First-principles data

NaAlS2 (R-3m)
functional: mBJ
electron effective mass m*: 0.39 m₀

wurtzite AlN (P6₃mc), shear strain of +1.12% between the [112̄0] and [11̄00] directions
functional: GLLB-SC
electron effective mass m*: 0.32 m₀

monoclinic C₅H₁₀N₂Te₂ (C2/c), P = 4 GPa
functional: LDA
electron effective mass m*: 1.17 m₀

pseudowollastonite-type SrSiO₃
functional: PBEsol
electron effective mass m*: 0.45 m₀

K2PuCl6 (C2/m)
functional: v2-sregTM
remark: doubtful
electron effective mass m*: 4.13 m₀

tetragonal MgSr₄Se₅ (I4/mmm), at the lattice parameters of Sr₄MgS₅
functional: r2SCAN
electron effective mass m*: 0.38 m₀

orthorhombic ordered Ge₀.₅Si₀.₅O₂ (Fdd2), +3% uniaxial deformation along [001]
functional: PBEsol
electron effective mass m*: 0.50 m₀

monoclinic V₂OH₂F₂ (C2/c)
functional: r2SCAN
remark: doubtful
electron effective mass m*: 4.46 m₀